KGaTe2 (space group I4/mcm), (100) surface by r2SCAN meta-GGA => surface energy per unit area 0.2 J/m2
MnAl₇Nb₈O₃₁F (space group Cm), (001) surface plane by r2SCAN meta-GGA => surface energy per unit area 1.1 J/m2
Zr₂Be₁₇ (space group R-3m), (11-20) surface plane by r2SCAN+rVV10 => surface energy per unit area 2.8 J/m2
Mn₃CoAs₃ (space group Pnma), (110) surface plane by r2SCAN meta-GGA => surface energy per unit area 0.8 J/m2
EuICl (space group Pmmn), (001) surface plane by r2SCAN+rVV10 => surface energy per unit area 0.1 J/m2
Tl₃YO₆ (space group Ia-3), (111) surface plane by r2SCAN meta-GGA => surface energy per unit area 0.7 J/m2
TiV₂Tc₂ (space group P4/mmm), (112) surface plane by r2SCAN meta-GGA => surface energy per unit area 3.1 J/m2
CaY₃CuAu₃Si₄ (space group P6₃/mmc), (10-11) surface plane by DFT (PBEsol) => surface energy per unit area 1.2 J/m2